DFT results

compound; symmetry; theory; result
Pa2MgIr2; P4/mbm, tetragonal; r2SCAN; "plasma frequency 2.52 eV; rms Fermi velocity 2.22 ×10⁵ m/s; resistivity times mean free path 20.5 ×10⁻¹⁶ Ω m²; lowest plasma frequency 2.39 eV; highest plasma frequency 2.77 eV; resistivity times mean free path along best axis 14.7 ×10⁻¹⁶ Ω m²"
GdNi2O4; Fd-3m, cubic; r²SCAN+U; "plasma frequency 1.53 eV; rms Fermi velocity 1.36 ×10⁵ m/s; resistivity times mean free path 33.3 ×10⁻¹⁶ Ω m²; spin polarisation of current 100 %"
La2Rh3IrGa4; P-4m2, tetragonal; r2SCAN; "mean Bader basin volume (La) 21.0 Å³; mean Bader basin volume (Rh) 21.6 Å³; mean Bader basin volume (Ir) 22.3 Å³; mean Bader basin volume (Ga) 14.8 Å³"
Co2TiSn; P63/mmc; r2SCAN; "mean Bader basin volume (Co) 14.0 Å³; mean Bader basin volume (Ti) 10.6 Å³; mean Bader basin volume (Sn) 19.3 Å³"
Cs2Cu3PuCl12; C2/m, monoclinic; r²SCAN+U+rVV10; magnetisation 0.11 T
Tl2SrCaBr6; R3; r²SCAN+rVV10; volume 36.0 Å³ per atom
K2NaBrF2; P4/mmm, tetragonal; r2SCAN; "mean Bader basin volume (K) 20.1 Å³; mean Bader basin volume (Na) 8.4 Å³; mean Bader basin volume (Br) 45.5 Å³; mean Bader basin volume (F) 16.6 Å³"
CsNaPuF6; P-31c; r²SCAN+U; "nearest neighbours (Pu–F) 2.16 Å; nearest neighbours (Na–F) 2.31 Å; nearest neighbours (Cs–F) 3.02 Å"